First-principles data

Formula, Symmetry, System, Theory, Result
Ba3AlAs3, "Cmce, no. 64", (100) facet, r2SCAN meta-GGA, surface energy γ 0.40 J/m2
ZnSiSb2, "I-42d, no. 122", -, r²SCAN+rVV10, calculated energy band gap 0.83 eV